Computed values

compound & symmetry & system & functional & remark & relative energy vs. the P42/nmc polymorph [meV/atom] \\
\hline
zirconium disulphide (ZrS$_{2}$) & #141 & - & LDA & - & -65.30 \\
rutile-type zirconium(IV) oxide & #136 & - & r²SCAN & doubtful: it includes the strain energy of another functional's geometry & 33.02 \\
rutile (titanium(IV) oxide) & - & - & Buckingham (force field) & - & -165.6 \\
sodium tetrahydridoborate (NaBH$_{4}$) & #137 & initialized in the P$\bar{4}$21c phase & GGA-PBEsol & - & 0.000 \\
cubic HfO2 & Fm-3m & - & GGA-PBE & doubtful: it includes the strain energy of another functional's geometry & 35.38 \\
zirconium(IV) selenide (ZrSe$_{2}$) & #164 & - & MACE-MPA-0 (machine-learned potential) & doubtful: it includes the strain energy of another functional's geometry & -257.7 \\
hafnium(IV) sulfide (HfS$_{2}$) & #29 & - & MS2 & doubtful: it includes the strain energy of another functional's geometry & -150.1 \\